DFT results

Within r2SCAN, an O atom (bonded to 2 In, 1 Ga and 1 Zn; 3.44 Å from the defect) at interstitial H (charge +1; as a hydroxyl; nearest metals Zn at 2.3 Å, Ga at 2.4 Å, Zn at 2.8 Å, Zn at 2.9 Å and Zn at 3.1 Å) in amorphous InGaZnO4 of low density (5.53 g/cm³) (remark: not checked against measurements; a learned potential made the glass; without the cell's charged background, about 0.2 eV higher per unit of positive charge; with the core hole its sign may differ) is found to have an O 1s BE shift (initial state only) vs. mean O BE of the defect-free film of 0.13 eV and a defect-induced initial-state shift in the O 1s binding energy of the same atom of 0.32 eV.